Calculated properties

Ru substituting for Al at the Σ5 (210)[001] symmetric tilt grain boundary in CsCl-type RuAl, one antisite atom per 1.19 nm²
functional: r²SCAN
remark: not checked against measurements
energy of the solute at its most stable segregation site minus that on a substitutional site in bulk RuAl: -0.53 eV

S in place of Al at the RuAl(110) / TiN(111) (Ti-terminated) coincidence interface, solute on the most open Al site, one per 1.64 nm², 13:21 cell match, 11.3° rotation, TiN strain 1.7% and -1.2%
functional: r²SCAN
remark: not checked against measurements; an idealized interface, with no sites tried inside the TiN
energy change on moving the solute from a substitutional site in bulk RuAl to the segregation site: -0.37 eV

Al substituting for Ru at the metastable form of the coincidence interface of RuAl(110) with O-terminated α-quartz SiO2(0001), one antisite in an interface area of 1.26 nm², surface-cell ratio 10:6, relative rotation 0°, mismatch accommodated in SiO₂ (1.1%, -1%)
functional: GGA-PBEsol
remark: not checked against measurements; an idealized interface, with no sites tried inside the SiO2; the partner has distorted; the clean interface may be only metastable; the interface was relaxed in a higher electronic state
energy of the solute at its most stable segregation site minus that on a substitutional site in bulk RuAl: -3.20 eV